Simulation summary

Crystal	System	Method	Remark	Fermi level above the 4H-SiC VBM at which charge states +2 and +1 have equal formation energy [eV]
Si on C's site near the interface of nitrided SiO2 on the polar faces of 4H-SiC	3.1 Å into the 4H-SiC from interface 2, the C face, (000-1), of 4H-SiC against nitrided SiO2, at a site bonded to 4 Si	TASK	one site in one model; one charge is only metastable; not converged with the cell's size; a broken-symmetry spin state; the same calculation in HSE06 missed its lab check	-0.08